| formula | space group | system | method | net spin moment change of the simulation cell after inserting one oxygen atom [μ_B] |
|---|---|---|---|---|
| NiNb3 | #223 | interstitial O atom | r²SCAN | 0.00 |